Simulation summary

## (POCl3)(Cl2) (P21/m)
the learned potential PET-MAD results
relative energy ΔE of the lowest-energy competitor found (crystal = 0, energies and relaxed geometries from the same ML force field): 4 meV per atom

## orthorhombic Na3Fe2S4 (Cmmm, No. 65)
the learned potential PET-OMATPES results
relative energy ΔE of the lowest-energy competitor found (crystal = 0, energies and relaxed geometries from the same ML force field): -40 meV per atom